Calculated properties

Task: estimate the r2SCAN result for Gd2W2O9 (P-1).
Answer: net magnetic moment 0.00 μB per atom

Q: What does r²SCAN+U give for FeMg30SrO32 (P4/mmm, no. 123)?
A: The net magnetic moment is 0.06 μB per atom.

Task: estimate the r2SCAN result for Ba2BiIrO6 (P-1).
Answer: net magnetic moment 0.00 μB per atom

Q: What does r²SCAN+U+rVV10 give for MnCsI2Br (I4cm, no. 108)?
A: The net magnetic moment is 0.00 μB per atom.

Q: What does r2SCAN give for Ir2CuO6 (P321, no. 150)?
A: The net magnetic moment is 0.26 μB per atom.

Task: estimate the r²SCAN+rVV10 result for CuAuF5 (C2/c).
Answer: net magnetic moment 0.00 μB per atom

Task: estimate the r2SCAN result for Co2TiZr (Fm-3m, no. 225).
Answer: net magnetic moment 0.46 μB per atom

Task: estimate the r²SCAN+U result for Bi2NiCrO6 (P21/c).
Answer: net magnetic moment 0.40 μB per atom

Q: What does r2SCAN give for Pb3YbCa2Li3 (P-6m2, no. 187)?
A: The net magnetic moment is 0.00 μB per atom.

Task: estimate the r2SCAN result for Sn3Ni12Si (P4/mmm, no. 123).
Answer: net magnetic moment 0.04 μB per atom

Task: estimate the r²SCAN+U result for V2RaF6 (P-31m, no. 162).
Answer: net magnetic moment 0.00 μB per atom

Task: estimate the r2SCAN result for FePt4 (R-3m).
Answer: net magnetic moment 0.81 μB per atom

Task: estimate the r²SCAN+rVV10 result for GdRb3I4Br2 (C2, no. 5).
Answer: net magnetic moment 0.70 μB per atom

Q: What does r²SCAN+rVV10 give for NpTl2Br8 (C2/m, no. 12)?
A: The net magnetic moment is 0.00 μB per atom.

Q: What does r2SCAN give for GaRhNiV (F-43m, no. 216)?
A: The net magnetic moment is 0.59 μB per atom.

Task: estimate the r2SCAN result for YLaGe (I4/mmm, no. 139).
Answer: net magnetic moment 0.32 μB per atom

Q: What does r2SCAN give for PdCuK2F6 (I4/mmm, no. 139)?
A: The net magnetic moment is 0.00 μB per atom.

Q: What does r2SCAN give for IrY4Se3 (Cmmm, no. 65)?
A: The net magnetic moment is 0.00 μB per atom.

Task: estimate the r²SCAN+U result for CoNb2P6O21 (P21/c, no. 14).
Answer: net magnetic moment 0.10 μB per atom

Q: What does r²SCAN+U give for RuCoF6 (R-3, no. 148)?
A: The net magnetic moment is 0.00 μB per atom.

Task: estimate the r2SCAN result for Ni5RhGe2 (Pbam).
Answer: net magnetic moment 0.17 μB per atom

Q: What does r²SCAN+U+rVV10 give for CoCuRb2Br6 (P-1, no. 2)?
A: The net magnetic moment is 0.20 μB per atom.

Task: estimate the r²SCAN+rVV10 result for Ba9Sb3N2 (P-3m1, no. 164).
Answer: net magnetic moment 0.07 μB per atom

Task: estimate the r²SCAN+U result for LiPaMoO4 (C2/m).
Answer: net magnetic moment 0.00 μB per atom